| Compound | Space group | Functional | Heat of formation [eV atom⁻¹] |
|---|---|---|---|
| RbHCl2 | R-3m | r²SCAN+rVV10 | -1.44 |
| Rb2GeCl4F2 | C2/m | r²SCAN+rVV10 | -2.12 |
| Y2RhAuIn4 | Amm2 | r²SCAN | -0.70 |
| Pb3PuO6 | R-3 | r²SCAN+U | -1.84 |
| Cs5H3Br2 | C2/m | r²SCAN+rVV10 | -0.97 |
| Mg2FeV3O11 | P-1 | r²SCAN+U | -2.47 |
| Ba2MnAu3Sb4 | P-4m2 | r²SCAN+rVV10 | -0.67 |
| CsCrO3Cl (cesium chlorochromate) | Pnma | r²SCAN | -1.91 |